First-principles data

Crystal & Symmetry & System & Functional & Cell parameter a [Å] & Cell length b [Å] & c [Å] & Density [g/cm^3] & Mean distance to the closest neighbouring atom [Å] & Distance from barium to the closest atom in its first coordination shell [Å] \\
\hline
RbBa₂TaO₅ & Immm & biaxially strained by +0.8% in the (010) plane & DFT (r2SCAN) & 4.092 & 6.490 & 12.18 & 6.379 & 2.283 & 2.666 \\